Computed values

At the GGA-PBE level, Bi5Mn9Pr in P63/mmc shows a lattice parameter a of 8.333 Å and a unit-cell parameter c of 11.21 Å.
According to PBE+D3(BJ), Bi2Lu2AsCl in P3m1 (under an applied pressure of 3 GPa) has an average DOS within approximately ±0.4 eV of the Fermi level of 0.628 states/eV per atom.